Q: What does PBEsol+DMFT give for tetragonal Mn2AlZn [P4/mmm]?
A: The maximum dynamically screened moment of a d shell in the paramagnetic state is 2.443 μB and the largest unscreened (instantaneous) d-shell local moment is 2.873 μB.